First-principles data

Compound	Case	Method	Remark	Result
clean W(110)	reaction C2H5S* + H2 → C2H6S + H* at a full inhibitor layer of diethyl sulfide (bound by Et2S → C2H5S* + C2H5*; 2.7 per nm²), cell footprint 1.48 nm², gas pressure set to 10 Pa	transition-state theory on r2SCAN+rVV10	this method missed its lab check on layers' densities and losses; the products lie above the transition state; the reference surface relaxed to a lower form; the saddle covers only an earlier part of the step	log10 of the forward prefactor in s⁻¹ at 250 °C, with the adsorbed state as the initial state 9.2
bare Cu(111)	reaction TiBr4 → TiBr3* + Br* at a full inhibitor layer of aniline (bound by aniline → C6H6N* + ½ H2; 5.4 per nm²), less one molecule per cell,, 1.48 nm² cell, gas at 10 Pa	transition-state theory on r2SCAN+rVV10	not checked against measurements; an inhibitor lifts off the surface, over an unknown barrier; from a constrained structure, not a true saddle; includes a rearrangement of the surface; the inhibitors move aside, over an unknown barrier; the top may be a constrained point on the way into the layer; with estimated vibrations	log10 of the forward prefactor in s⁻¹ at 400 °C, with the adsorbed state as the initial state 12.2; lg(k/s⁻¹) for the reaction starting from the adsorbed state, 400 °C 8.6